Calculated properties

solid solution of 3 mol% MgTe in ZnTe, P-doped at a level of 10^18.3 cm⁻³, grown under hydrogen (10^0 bar, 1000 °C, anion share 0.55) and thermally annealed at 450 °C by r²SCAN -> log10 of the holes per cm³ 18.66, log10 of the solubility per cm³ 20.08, supersaturation -0.787 eV
SiC: 4H-SiC with 3 C, 1 P and 1 H added, and 1 Si removed, in charge state +1, structure 0aa3bc by DFT (r2SCAN) -> energy from the start -0.85 eV
CsNiRu2As3 [Immm], (001) face, alternate slab termination, spin-restricted by r²SCAN+rVV10 -> surface energy 0.54 J/m²
GdRu2GeC [Cmcm] by DFT (r2SCAN) -> density 9.38 g/cm³, cohesive energy 6.15 eV/atom, states at Fermi level 0.48 per eV per atom
ScTi2Sb [Cmcm] by r²SCAN+rVV10 -> energy of formation -0.65 eV per atom
Mo5B2As [I4/mcm] by r²SCAN+rVV10 -> computed band gap 0.00 eV
SrOsO5 [P2_12_12_1], (100) face by r²SCAN+rVV10 -> semilocal ionisation energy 6.35 eV, semilocal electron affinity 4.41 eV
AcRh6GaGe3 [I4mm] by DFT (r2SCAN) -> energy of formation -0.61 eV per atom
ThZrIr2Sb2 [I-42d] by hybrid DFT (HSE06) -> computed band gap 1.69 eV
rhombohedral bismuth triiodide [R-3] by DD-r²SCANH with spin-orbit coupling -> excess of the least direct gap over the band gap by DD-r2SCANH 0.09 eV
ZrIrSn [P-62c] by DFT (r2SCAN) -> energy of formation -0.83 eV per atom
2H-tungsten diselenide [P6_3/mmc] by r²SCAN+rVV10 -> net moment 0.00 μB per atom
Si: silicon with 1 C, 1 P and 1 H added, and 1 Si removed, in charge state +2, structure d30de3 by PBEsol -> energy from the start 0.08 eV
matlockite-type lead fluoroiodide by HSE06+D3 -> net moment 0.00 μB per atom
ordered GaAlSe0.5S2.5 [Pmc2_1] by optB86b-vdW -> energy of formation -0.90 eV per atom
CsGaSe2-mC16 [C2/c] by r²SCAN+rVV10 -> volume 33.3 Å³ per atom